First-principles data

- TlIn7P8 (F-43m), (110) surface: r²SCAN+rVV10 (remark: on the InP side of (110), with the saddle 0.68 eV below the gas) activation energy for H2S dissociation from the gas phase (this run's DFT functional) 0.00 eV